Crystal & Space group & Theory & B0 [GPa] \\
\hline
GaZrNbO6 & P321 & r²SCAN & 209 \\